First-principles data

According to HSE06 on r2SCAN+rVV10 geometries, cubic rocksalt (B1) GaN with 33.3% scandium substitution on the cation sublattice (zero external stress, random alloy modelled by one Ga32Sc16N48 SQS) (remark: the same calculation in r2SCAN+rVV10 missed its lab check) has a total energy difference with respect to the wurtzite phase of 388.7 meV per formula unit.
At the PBEsol level, layered hexagonal (held flat) GaN with As on 8.33% of the anion sites (stress-free, Ga48N44As4 cell) (remark: not checked against measurements) shows a total energy difference with respect to the wurtzite phase of 508.1 meV per formula unit.